Computed values

Q: What does GGA-PBEsol give for Ni8Zn (I4/mmm)?
A: The enthalpy of formation is 0.0 eV atom⁻¹.

Q: What does SevenNet-0 (machine-learned potential) give for In4GaN4Bi (R3m) (remark: without LO-TO splitting)?
A: The highest phonon wavenumber at q = 0 (without LO–TO splitting) is 517 1/cm.

Task: estimate the r²SCAN result for Cs2InBiI6 (R3) (remark: doubtful; without LO-TO splitting).
Answer: highest phonon wavenumber at q = 0 (without LO–TO splitting) 111 1/cm

Q: What does GAM give for SeO2 (Pmc21) (-2% biaxial strain in the (010) plane)?
A: The strong-absorption edge at α = 10 × 10⁴ cm⁻¹ is 4.276 eV, the reflectivity at 589 nm is 13.69 %, the index of refraction n for 589 nm light is 2.174, the k (589 nm) is 0.000, the index of refraction n for 193 nm light is 2.004 and the k (193 nm) is 1.466.
Experiment gives unstrained SeO2 (P42/mbc) a refractive index of 1.76 (at 589 nm).

Q: What does MACE-MPA-0 (machine-learned potential) give for Au2Ta (P6/mmm)?
A: The softest optical mode frequency at q = 0 (negative if unstable) is 38.77 1/cm.

Task: estimate the RPA@r2SCAN result for B4InN5 (I-4) (remark: doubtful: it includes the strain energy of another functional's geometry).
Answer: enthalpy of formation -0.7 eV atom⁻¹

Q: What does PET-OMat-S (machine-learned potential) give for CdS4Sn3 (P-43m) (remark: doubtful: the cell is unstable against strain in DFT)?
A: The elastic modulus C11 is 38.17 GPa, the elastic modulus C12 is 39.07 GPa and the elastic modulus C44 is -24.76 GPa.

Q: What does HSE give for D8m Si3W5 (P = 3 GPa)?
A: The atomic volume is 14 Å³/atom.

Task: estimate the HISS result for CoCu4Al5 (C2/m).
Answer: atomic volume 13 Å³/atom

Task: estimate the r2SCAN+rVV10 result for C3H5ClN2S (P21/c).
Answer: enthalpy of formation -0.2 eV atom⁻¹

Task: estimate the GGA-PBEsol result for K2Sn2O5 (C2/m).
Answer: enthalpy of formation -1.6 eV atom⁻¹

Q: What does r²SCAN give for ordered Cs0.5Rb0.5F2 (I41/amd) (remark: doubtful)?
A: The hole eff. mass (directional harmonic avg.) is 1.051 m_e.